Q: What does ωB97M-V//ωB97X-D3(BJ) give for dissociative electron attachment to gas-phase BBrI yielding BI⁻ + Br (remark: not checked against measurements)?
A: The thermochemical onset at 0 K is 2.26 eV.

Task: estimate the B2GP-PLYP-D3(BJ)//ωB97X-D3(BJ) result for dissociative electron attachment to gas-phase IrOF2 yielding O⁻ and IrF2 (remark: not checked against measurements; includes a large, rough spin-orbit shift).
Answer: thermochemical onset at 0 K 3.05 eV

Task: estimate the CCSD(T)//ωB97X-D3(BJ) result for the gas-phase ion-pair formation e⁻ + SnEtCl → SnCl⁻ + C2H5⁺ + e⁻ (remark: not checked against measurements).
Answer: thermochemical onset at 0 K 8.92 eV

Q: What does B2GP-PLYP-D3(BJ)//ωB97X-D3(BJ) give for the EI fragmentation pathway ScS + e⁻ → Sc⁺ + S + 2e⁻ (gas phase) (remark: not checked against measurements)?
A: The thermochemical onset at 0 K is 11.31 eV.